When the gas-phase reaction WF6 + SiCl(OSiH3)3 → WClF5 + SiF(OSiH3)3 (second reactant: a molecular model of a chloride; surface modeled: silica) is calculated with ωB97M-V//ωB97X-D3(BJ) (remark: not checked against measurements), the Δ_rG(100 °C, 1 bar) is -10.8 kJ/mol, the Δ_rG(200 °C, 1 bar) is -11.9 kJ/mol, the Δ_rG(300 °C, 1 bar) is -13.1 kJ/mol and the Δ_rG(400 °C, 1 bar) is -14.3 kJ/mol.
When the gas-phase ligand exchange Pt(MeCp)(CH3)3 + AlI3 → Pt(MeCp)(CH3)2I + Al(CH3)I2 is calculated with ωB97M-V//ωB97X-D3(BJ) (remark: not checked against measurements), the Δ_rG(100 °C, 1 bar) is 4.2 kJ/mol, the Δ_rG(200 °C, 1 bar) is 1.9 kJ/mol, the Δ_rG(300 °C, 1 bar) is -0.6 kJ/mol and the Δ_rG(400 °C, 1 bar) is -3.2 kJ/mol.